1. rhombohedral Au6Ba2GaZn in R-3m: PBEsol density of electronic states g(E) within roughly 0.2 eV on either side of the Fermi level 0.416 states/eV per atom, Voigt–Reuss–Hill shear modulus 19.55 GPa, isotropic Young's modulus in the Voigt–Reuss–Hill (VRH) scheme 53.94 GPa, elastic constant C11 115.5 GPa, elastic constant C12 60.30 GPa, elastic constant C13 58.70 GPa